Calculated properties

Crystal  System  Functional  Result
gaseous HfCl2I  name: dichloroiodohafnium  ωB97M-V//ωB97X-D3(BJ)  weight of Hf-centered 5d orbitals in the relaxed anion's excess-electron orbital 56 %; weight of Hf-centered 6s orbitals in the relaxed anion's excess-electron orbital 38 %; fraction of the relaxed anion's excess-electron orbital outside the occupied free-atom shells 6 %; root-mean-square orbital radius r_rms of the excess electron (relaxed anion) 2.0 Å
one Fe atom on free-standing pristine monolayer 1T-TiS2  at the transition state for passing through  r²SCAN+rVV10  vertical distance from the sheet midplane 0.00 Å; Bader partial charge of iron 0.68 e; Hirshfeld atomic spin moment, Fe 2.79 μ_B; total spin moment M_tot 2 μ_B; r_min(Fe–S) 2.24 Å; r_min(Fe–Ti) 2.44 Å